Computed values

r2SCAN+rVV10 run on polar orthorhombic (Pca21) ZrO2 with Ca on 3.12% of the cation sites and compensating vacancies on 1.56% of the O sites, (001) film at -1% biaxial strain, one quasi-random Zr31CaO63 cell, uniform polarization reversal with the polar and spacer layers swapping roles (remark: not checked against measurements) finished: barrier height for polarization switching = 44.2 meV per formula unit, energy offset of the reversed-polarization state from the starting state, without dopant migration = 21.3 meV per formula unit, spontaneous polarization P_s (half the switched charge along c) = 52.1 μC cm⁻²
r²SCAN run on wurtzite AlN co-doped with Zn (8.33% of cation sites) and Si (8.33% of cation sites), (0001) film biaxially strained by -1%, one Al₄₀Zn₄Si₄N₄₈ SQS, P reversal in 48 f.u., lowest path found, path unconstrained (remark: not checked against measurements) finished: barrier height for polarization switching = 90.1 meV per formula unit
HSE06 on r2SCAN+rVV10 geometries run on wurtzite GaN with compensating vacancies on 4.17% of the cation sites and compensating vacancies on 4.17% of the N sites, stress-free, Ga46N46 cell, lowest unconstrained path found for polarization reversal in 48 formula units (remark: not checked against measurements) finished: barrier height for polarization switching = 79.3 meV per formula unit
r2SCAN+rVV10 run on polar orthorhombic (Pca21) Hf₀.₅Zr₀.₅O₂ with Bi on 12.5% of the cation sites and compensating vacancies on 3.12% of the O sites, unstressed, one Hf₁₄Zr₁₄Bi₄O₆₂ SQS, +P to −P along the lowest unconstrained path located, 32 f.u. switched (remark: not checked against measurements) finished: barrier height for polarization switching = 26.1 meV per formula unit
r²SCAN run on polar orthorhombic (Pca21) ZrO2 with Gd on 6.25% of the cation sites and compensating vacancies on 1.56% of the O sites, (001) film at +1% biaxial strain, one quasi-random Zr30Gd2O63 cell, uniform polarization reversal with oxygen crossing the cation planes, through Pbcm (remark: not checked against measurements) finished: barrier height for polarization switching = 164.2 meV per formula unit, energy offset of the reversed-polarization state from the starting state, without dopant migration = 14.6 meV per formula unit, spontaneous polarization P_s (half the switched charge along c) = 69.8 μC cm⁻²
GGA-PBEsol run on In,Ta-codoped polar orthorhombic ZrO₂ (Pca2₁) with 3.12% In and 3.12% Ta on the cation sites, stress-free boundary conditions, one quasirandom Zr₃₀InTaO₆₄ simulation cell, whole-cell polarization switching that swaps polar and spacer layers (remark: not checked against measurements; another path to the same state is lower) finished: barrier height for polarization switching = 95.4 meV per formula unit
GGA-PBEsol run on polar orthorhombic (Pca21) Hf₀.₅Zr₀.₅O₂ with Ca on 3.12% of the cation sites and compensating vacancies on 1.56% of the O sites, uniform cation-plane-crossing switching path through Pbcm (oxygen crosses), (111) film, ε_biax = -2%, one quasirandom Zr₁₆Hf₁₅CaO₆₃ cell (remark: not checked against measurements) finished: barrier height for polarization switching = 137.1 meV per formula unit, energy offset of the reversed-polarization state from the starting state, without dopant migration = 1.6 meV per formula unit, spontaneous polarization P_s (half the switched charge along c) = 64.5 μC cm⁻²
DFT-LDA run on Pca2₁ HfO₂ with Zr on 25% of cation sites, the dopants filling neighbouring cation planes one after another along b, stress-free Hf₂₄Zr₈O₆₄ supercell, uniform polarization switching through the Pbcm phase, oxygen passing through the cation planes (remark: not checked against measurements) finished: barrier height for polarization switching = 157.5 meV per formula unit, energy offset of the reversed-polarization state from the starting state, without dopant migration = -0.1 meV per formula unit, spontaneous polarization P_s (half the switched charge along c) = 67.0 μC cm⁻²